At the r2SCAN+rVV10 with HSE06 band edges level, a Zn(10-10) contact to single-layer MoSSe (S side down) (remark: this method failed a lab check: a barrier's change between two contacts, against spectra) shows an electron barrier height of 0.342 eV and a hole barrier height of 1.605 eV. According to r2SCAN+rVV10 with HSE06 band edges, the Re(0001)/CaF2(111) (fluorite structure) interface has an electron barrier height of 3.71 eV. According to r2SCAN+rVV10, CsCl-type HoHg(100) on top of orthorhombic Bi2S3(100) (remark: this method failed a lab check: work of separation) has a work of separation of 0.61 J m⁻². At the r2SCAN with HSE06 band edges level, a film of TiIr on β-Ga2O3(001) (remark: this method failed its lab check) shows an electron barrier height of -0.02 eV and a hole barrier height of 4.20 eV. At the r2SCAN+rVV10 level, tetragonal Zr9S2(110) on top of hexagonal WSe2(0001) shows a smallest cross-interface atomic separation of 2.64 angstrom and a potential step due to the interface dipole of -0.85 eV. At the r2SCAN with HSE06 band edges level, NbAu2 on O-terminated diamond(111) (remark: this method failed its lab check) shows an electron barrier height of 3.66 eV and a hole barrier height of 1.64 eV. At the r2SCAN+rVV10 level, hexagonal SrPd5(0001) on top of trigonal SrZn2P2(0001) (remark: this method failed a lab check: work of separation) shows a work of separation of 2.32 J m⁻². At the r2SCAN with HSE06 band edges level, a film of Er3Si5 on O-terminated diamond(001) (remark: this method failed its lab check; 4f levels left out) shows an electron barrier height of 3.08 eV and a hole barrier height of 2.21 eV. According to DFT (r2SCAN), a film of Tl on InAlAs2(110) has an interfacial energy of 0.51 J m⁻². At the r2SCAN+rVV10 with HSE06 band edges level, orthorhombic YF3(010) with a tetragonal Nb3B2(110) overlayer (remark: this method failed a lab check: a barrier's change between two metals on one substrate) shows an electron barrier height of 3.65 eV and a hole barrier height of 6.67 eV. According to DFT (r2SCAN), Er3Si5 on β-Ga2O3(001) has an interfacial energy of -2.40 J m⁻². At the r2SCAN+rVV10 with HSE06 band edges level, orthorhombic ZrGeTe4(010) with a CrB-type TaB(010) overlayer (remark: this method failed a lab check: a barrier's change between two metals on one substrate) shows an electron barrier height of 0.24 eV and a hole barrier height of 0.40 eV. At the r2SCAN+rVV10 level, tetragonal Cu2WS4(001) on top of cubic Rb3AuO(100) shows a work of separation of 0.66 J m⁻², a smallest cross-interface atomic separation of 1.65 angstrom and a potential step due to the interface dipole of 3.06 eV. According to r2SCAN with HSE06 band edges, a film of ScRu on O-terminated diamond(001) (remark: this method failed its lab check) has an electron barrier height of 3.96 eV and a hole barrier height of 1.34 eV. At the r2SCAN with HSE06 band edges level, crystalline HfNbN2 on top of HfSiO4 (remark: a learned potential made the glass; doubtful) shows a hole barrier height of 3.499 eV. According to r2SCAN+rVV10, P63/mcm Nb5N6(0001) on Fm-3m K2Se(111) (remark: this method failed a lab check: work of separation) has a work of separation of 1.61 J m⁻². At the r2SCAN+rVV10 level, tetragonal Ga2Te5(121) on top of orthorhombic PbZrO3(001) shows a work of separation of 0.71 J m⁻², a smallest cross-interface atomic separation of 1.87 angstrom and a potential step due to the interface dipole of 0.99 eV. At the r2SCAN with HSE06 band edges level, largely disordered RuSr on top of ZrO2, with 2 O/nm² at the interface (remark: a learned potential made the glass; doubtful) shows a hole barrier height of 4.40 eV. At the r2SCAN with hybrid band edges level, amorphous Hf0.9P0.1O2.05 on GaN (remark: a learned potential made the glass; this method failed a lab check: barrier for electrons) shows a conduction-edge offset (Hf0.9P0.1O2.05 minus GaN) of 2.18 eV. According to r2SCAN+rVV10, tetragonal ZnSnP2(110) on top of tetragonal ZnGeAs2(110) has a work of separation of 1.83 J m⁻², a min. cross-interface atomic distance of 2.34 angstrom and an interface dipole barrier of 0.01 eV. According to DFT (r2SCAN), crystalline W3Ir on top of HfSiO4, with 7 O/nm² at the interface (remark: a learned potential made the glass) has a Φ_m,vac (separated metal slab) of 5.436 eV and an unrelaxed work of separation of 1.143 J m⁻². In the lab, Ag on Ge shows a Schottky barrier for electrons of 0.54 eV (300 K, n-type). According to r2SCAN with HSE06 band edges, a film of Ag on Ge(001) has an electron barrier height of 0.70 eV and a hole barrier height of -0.05 eV. According to r2SCAN with HSE06 band edges, a film of HfNi2Ga on Ga2AsP(110) (remark: this method failed its lab check) has an electron barrier height of 0.99 eV and a hole barrier height of 0.82 eV. At the r2SCAN+rVV10 level, the Au(111)/MoO2(−101) (tugarinovite structure) interface shows a work of separation of 0.46 J m⁻², an adhesion work (no more than twice the surface energy of the metal) of 0.46 J m⁻², a contact angle θ of 128 ° and a metal–substrate distance of 2.42 angstrom.